DFT results

Cu3PdPt2 [P4/mmm] by vdW-DF2 (remark: doubtful: it includes the strain energy of another functional's geometry) => ΔE_f 0.00 eV/atom
YAlO3 [R32] by optB88-vdW (remark: doubtful: it includes the strain energy of another functional's geometry) => ΔE_f -3.47 eV/atom; vs experiment: YAlO3 (perovskite, Pnma): formation enthalpy -1813.4 kJ/mol (298 K)
CuPd2Sn [Fm-3m] by GGA-PBEsol => ΔE_f -0.42 eV/atom
VPb2I6 [C2/m] by LDA (remark: doubtful: it includes the strain energy of another functional's geometry) => ΔE_f -0.82 eV/atom
PtS6SnTa [Cm] by HSE (remark: doubtful: it includes the strain energy of another functional's geometry) => ΔE_f -0.60 eV/atom
B3N2P [I-4m2] by LDA => ΔE_f -0.80 eV/atom
Hf3VC2N2 [P4mm] by MACE-MPA-0 (machine-learned potential) => ΔE_f -1.20 eV/atom
AuKTe [P6_3/mmc] by mBEEF => ΔE_f -0.86 eV/atom